- Ti<sub>4</sub>GaPN<sub>2</sub> (P-6m2, #187): r2SCAN computed band gap 0.00 eV
- Y<sub>6</sub>SnTe<sub>3</sub>S<sub>2</sub> (C2/m, #12): HSE06 computed band gap 0.00 eV
- rubidium americium oxide RbAmO<sub>2</sub> (P6<sub>3</sub>/mmc, #194): r2SCAN computed band gap 0.00 eV
- cesium aluminum fluoride Cs<sub>2</sub>AlF<sub>6</sub> (Fm-3m, #225): HSE06 computed band gap 0.94 eV
- LaAsS (Pnma, #62): r2SCAN computed band gap 0.49 eV
- lanthanum yttrium nitride La<sub>2</sub>Y<sub>3</sub>N<sub>4</sub> (C2/m, #12): HSE06 computed band gap 0.00 eV
- lithium barium rhodium arsenide LiBaRh<sub>2</sub>As<sub>2</sub> (P-3m1, #164): r2SCAN computed band gap 0.00 eV
- Ti-Mn-Ir-Sn compound TiMnIrSn (F-43m, #216): HSE06 computed band gap 0.00 eV
- sodium thallium neptunium sulfide NaTl<sub>3</sub>Np<sub>2</sub>S<sub>6</sub> (C2/m, #12): HSE06 computed band gap 1.50 eV
- zirconium indium boride Zr<sub>3</sub>InB (Pm-3m, #221): r2SCAN computed band gap 0.00 eV
- Hf6IrAl2 (P-62m): r2SCAN computed band gap 0.00 eV
- barium gallium oxide BaGa<sub>4</sub>O<sub>7</sub> (C2/c, #15): HSE06 computed band gap 4.25 eV
- potassium manganese telluride K<sub>2</sub>MnTe<sub>2</sub> (Ibam, #72): HSE06 computed band gap 3.30 eV
- La-Zr-Pd compound LaZr<sub>2</sub>Pd<sub>9</sub> (P4/mmm, #123): r2SCAN computed band gap 0.00 eV
- strontium iridium tin germanide Sr<sub>2</sub>Ir<sub>4</sub>Sn<sub>3</sub>Ge (P-4m2, #115): HSE06 computed band gap 0.00 eV
- HgCrSeO<sub>6</sub> (C2, #5): HSE06 computed band gap 2.39 eV